1. SrCaLa in No. 129: DFT (r2SCAN) plasma frequency ωp 1.87 eV, square root of the mean-square Fermi velocity 2.32 ×10⁵ m/s, ρ0λ product 35.7 ×10⁻¹⁶ Ω m², minimum plasma frequency 1.86 eV, ħω_p (max) 1.88 eV, electrical resistivity times electron mean free path (ρ·λ) for transport along the best axis 35.5 ×10⁻¹⁶ Ω m²
2. Li4AlRuO6 in No. 5: DFT (r2SCAN) me* along b 3.3 m_e, electron effective mass along a 11 m_e, effective electron mass along c* 16 m_e